Computed values

Within HSE06 at r2SCAN's lattice, interstitial Si in beta-Si3N4 in P63/m (charge -1, Cs symmetry) is found to have a Si–N bond length at the defect of 2.085 Å.

A Si atom (bonded to N and 3 C; one of 2 alike) of intact adsorbed SiMe3(NHSiMe3) on (2×2) phase of fcc-site O on Ir(111) at 1/4 ML coverage (θ = 0.98 nm⁻²) was studied in r2SCAN+rVV10, where its bond length d(Si-N) equals 1.74 Å, its min. Si-C bond distance equals 1.87 Å, its length of the longest silicon–carbon bond equals 1.88 Å and its height h above the top non-H atom of the adsorbate-free slab equals 3.0 Å.

Within r2SCAN+rVV10, a Si atom (bonded to N and 3 C; one of 2 alike) of intact adsorbed SiMe3(NHSiMe3) on hydroxylated (-111) surface of monoclinic ZrO<sub>2</sub> with 4.5 bridging OH groups per nm² (θ = 0.75 nm⁻²) (remark: a bond of the surface opens) is found to have a bond length d(Si-N) of 1.79 Å, a min. Si-C bond distance of 1.87 Å, a length of the longest silicon–carbon bond of 1.88 Å and a height h above the top non-H atom of the adsorbate-free slab of 2.2 Å.

A Si atom (bonded to N and 3 C) of intact adsorbed SiMe3(NMe2) on bare Rh(111) (coverage 1.01 per nm²) was studied in r2SCAN+rVV10, where its bond length d(Si-N) equals 1.83 Å, its min. Si-C bond distance equals 1.86 Å, its length of the longest silicon–carbon bond equals 1.88 Å and its height h above the top non-H atom of the adsorbate-free slab equals 3.4 Å.

Within PBEsol at r2SCAN's lattice, a Si–N defect pair (Si<sub>Al</sub>–N<sub>O</sub>) in alpha-Al<sub>2</sub>O<sub>3</sub> in R-3c (q = 0, point group C1) is found to have a Si–N bond length at the defect of 1.727 Å.